DFT results

[r2SCAN+rVV10] polar orthorhombic (Pca21) HfO2 with Al on 3.12% of the cation sites, Gd on 3.12% of the cation sites and compensating vacancies on 1.56% of the O sites, stress-free, one quasi-random Hf30AlGdO63 cell: mean static permittivity (at fixed strain) = 21.1, static permittivity along the long axis a (at fixed strain) = 18.3, static permittivity along b (at fixed strain) = 22.7, static permittivity along the polar axis c (at fixed strain) = 22.3